crystal & symmetry & case & theory & remark & ⁹¹Zr nuclear quadrupole coupling constant (NQCC) [MHz] \\
\hline
monoclinic zirconium(IV) oxide & P21/c, #14 & Cl_O-F_O associate, charge -1, spin 1/2, on the O site with 3 Zr at a mean 2.09 Å and the O site with 3 Zr at a mean 2.09 Å, about C1 symmetry, nucleus: Zr with 7 O at 2.06 to 2.29 Å, 3.26 Å from the atom with the most spin & DD-PBE0 on HSE06 geometries & not checked against measurements; this charge is never the stable one & -20.6 \\
ordered Hf0.5Zr0.5O2 & Pc, #7 & point defect S_O, polar orthorhombic phase, Hf and Zr in alternate (001) planes, charge -1, spin 1/2, on the O site with 1 Hf and 2 Zr at a mean 2.11 Å, about C1 symmetry, nucleus: Zr with 6 O at 2.10 to 2.38 Å and 1 S at 2.37 Å, with the most spin & r2SCAN on HSE06 geometries & not checked against measurements & -44.7 \\